Calculated properties

We ran G0W0@r2SCAN + r2SCAN relaxation energies on $\mathrm{Cl_{As}}$ in luzonite-type Ga$_{3}$AlAs$_{4}$ (ordered phase of the alloy) (remark: not converged with the cell's size; not checked against measurements) and found that its (2+/0) transition level above the valence band is 1.22 eV.
When TS1 along the solution-phase (water) Si-Si bond-cleavage path of SiF$_{3}$-SiH$_{2}$SiH$_{3}$, a Si cluster model, by HF (3 further explicit waters, etchant at 1 mol/L, associative path; at this point: Si-F forms and 2 H transfers) is calculated with ωB97M-V/SMD//B3LYP-D4, the Wiberg bond index of the Si–Si bond to the leaving group is 0.93, the intrinsic atomic orbital partial charge on the central silicon atom is 1.68 e, the IAO charge on the leaving Si is 0.15 e and the Wiberg index of the developing Si···F bond is 0.10.